Calculated properties

Task: estimate the dielectric-dependent PBE0 result for an a-Si0.9Al0.1O1.95/GaSb stack (remark: a learned potential made the glass; this method failed its lab check).
Answer: calculated insulator band gap 9.319 eV

Q: What does r²SCAN+rVV10 give for the cubic BaS(100)/trigonal CaO2H2(0001) interface?
A: The W_sep is 0.61 J/m2, the minimum atom–atom distance between film and substrate is 2.12 Å and the potential step due to the interface dipole is 1.46 eV.

Task: estimate the r2SCAN result for iodine in hexagonal close-packed cobalt at 700 K.
Answer: Gibbs free energy of grain boundary segregation -0.440 eV, E_seg at the most stable site -0.527 eV and ΔV per solute atom 11.020 Å3

Task: estimate the r2SCAN result for a film of crystalline Zr3TaC4 on a-ZrO2, with 2 interfacial O atoms per nm² (remark: a learned potential made the glass).
Answer: work function Φ of the detached electrode 5.335 eV and unrelaxed interfacial separation energy per unit area 3.885 J/m2